Computed values

1. the bcc Ta(110) / hcp Ru(0001) junction, the lowest in energy of 3 small samples, listed from the bottom up, matched at 9:11 surface cells, strained by up to 0.1%, each crystal's close-packed rows turned from the last one's by 5°, with about 50% of the atoms exchanged at random between the two interfacial planes: LAK + Landauer transport (remark: the same calculation in r2SCAN missed its lab check on sharp joins of pure metals; the mixing is imposed, and needn't be stable; may not be converged) AR 1.06 fΩ m², R̄ (incident from bottom Ta) 63.1 %, ⟨R⟩ for electrons impinging from the top Ru lead 64.5 %, G/A (Landauer) 0.6010 ×10¹⁵ S/m²
2. L12 Al3Sc(111) / 2 atomic planes of rock-salt TiN(001) / L12 Al3Sc(111) junction, bottom/middle/top, coincidence cell of 3:10:3 surface cells, strained by ≤ 2.3%, parallel close-packed rows, top and bottom leads aligned: r2SCAN + Landauer transport (remark: this method missed its lab check on sharp joins of pure metals; an idealized interface) AR 3.47 fΩ m², average reflection probability R 65.3 %, G/A (Landauer) 0.1881 ×10¹⁵ S/m²